Computed values

According to r2SCAN, the (332) face of tetragonal niobium nickel silicide (Nb4NiSi) (P4/mcc) (spin-unpolarized) has a γ_surf of 2.6 J/m2.
At the r2SCAN level, the (100) face of orthorhombic Y-Mg-Os compound Y3Mg2Os (Cmmm) shows a γ_surf of 1.1 J/m2.
At the r2SCAN level, the (11-3) face of monoclinic lithium lanthanum ruthenium oxide (LiLa2RuO6) (P21/c) shows a γ_surf of 1.2 J/m2.
According to r2SCAN+rVV10, the (102) face of tetragonal As1 Ga4 Sb3 (I-42m) has a γ_surf of 0.7 J/m2.